According to PBEsol on HSE06 geometries, a phosphorus–nitrogen defect pair (P_Si–N_O) in zircon (ZrSiO₄) (charge -1, spin 1/2, about C1 symmetry, nucleus: Zr with 8 O at 2.20 to 2.32 Å, with the most spin) (remark: not checked against measurements; this charge is never the stable one) has a ⁹¹Zr nuclear quadrupole coupling constant (NQCC) of -36.1 MHz. At the RPBE on r²SCAN geometries level, a substitutional potassium atom in gold in Fm3̄m, No. 225 (remark: not checked against measurements) shows a dissolution energy of K, referenced to bulk K of 0.77 eV. At the LAK with a full core hole on r²SCAN geometries level, an O atom (neighbours Ga at 1.88 Å (which has 4 O), Zn at 1.97 Å (4 O), Zn at 2.02 Å (4 O), Zn at 2.42 Å (5 O)) in amorphous Ga-Zn oxide (Ga:Zn = 1:2) (defect-free, quenched sample 7, 1 eV broadening, energy scale calibrated to ZnO's measured peak) (remark: such values missed their lab check; a learned potential made the glass) shows an E_onset (O K-edge, σ = 0.25 Mb) of 531.80 eV, an absorption-weighted mean photon energy ⟨E⟩ at the O K edge from 528 to 548 eV of 538.38 eV, a 1st peak energy in O K-XANES (of 3 peaks) of 533.8 eV, an energy position of oxygen K-edge XANES peak 2 of 3 of 536.4 eV and a photon energy at the 3rd of 3 O K-edge absorption maxima of 540.4 eV. According to ωB97M-V/SMD//B3LYP-D4, Si-O bond rupture in the Si(CF₃)(OH)₂-OSiH₃ model cluster by HF₂⁻(aq), representing a low-k film or a silane monolayer (microsolvated by 3 extra waters, 1 mol/L etchant, associative route) (remark: this method missed its lab check) has a Gibbs free energy of association of the separated reactants into the reactant complex at 25 °C of 3.5 kJ/mol, a ΔG‡(TS1) vs. separated reactants (Si–F formation, 25 °C) of 10.9 kJ/mol, a Gibbs free energy of the first intermediate (adduct) relative to the separated reactants at 25 °C of -18.5 kJ/mol, a relative free energy at 25 °C of the adduct formed as the second intermediate, with the sum of the isolated reactants set to zero of 8.9 kJ/mol, a relative Gibbs energy of TS3 (Si-O scission, 25 °C, separated reactants = 0) of 13.6 kJ/mol and a Gibbs free energy of the product complex relative to the separated reactants at 25 °C of -30.3 kJ/mol.